Calculated properties

## Sr2Pd5Sb2 (P4/mmm, No. 123)
r²SCAN results
reflectance dip wavelength: 690 nm
dip reflectivity R_dip: 37 %

## Nd2B8O15 (P2/c, No. 13)
r²SCAN results
remark: 4f levels left out
pressure coefficient of the band gap dE_g/dP: 16.1 meV/GPa
computed volumetric deformation potential of the energy gap: -3.15 eV
computed direct band gap deformation potential ∂Eg,dir/∂ln V: -3.14 eV
bulk modulus of elasticity: 195 GPa

## C16H12CdN10S2 (P-1)
r²SCAN+rVV10 results
average QTAIM charge of Cd: 1.29 e
average QTAIM charge of C: 0.52 e
average QTAIM charge of N: -1.13 e
average QTAIM charge of H: 0.12 e
average QTAIM charge of S: 0.15 e

## magnesium fluoride (Imma, No. 74)
r²SCAN results
minimum Mg–F interatomic distance: 1.87 Å

## Na2Sr2Zn (I4/mmm, No. 139)
r²SCAN results
abs(CQ) for Sr: 12.6 MHz
max. NQR freq. (Sr): 2.11 MHz

## SrLaMgZn (F-43m, No. 216)
r²SCAN results
remark: metallic, and in good metals electrons carry most of the heat
ratio of bulk modulus to shear modulus: 1.64
longitudinal sound velocity: 3.67 km s⁻¹
transverse sound velocity: 2.13 km s⁻¹
Debye velocity: 2.36 km s⁻¹
TD: 225 K
glass limit of κ_lat: 0.45 W/mK

## Ca2Pt4Zn3 (Cmce, No. 64)
r²SCAN results
shear modulus: 40.9 GPa
Young's modulus of elasticity: 110 GPa
Poisson's ratio: 0.35
density ρ: 11.1 g/cc
bulk modulus of elasticity: 120 GPa
A^U: 0.72

## In2HfI6 (R-3, No. 148)
r²SCAN+rVV10 results
ratio of bulk modulus to shear modulus: 2.91
longitudinal sound velocity: 1.95 km s⁻¹
transverse sound velocity: 0.95 km s⁻¹
Debye velocity: 1.06 km s⁻¹
TD: 93 K
glass limit of κ_lat: 0.18 W/mK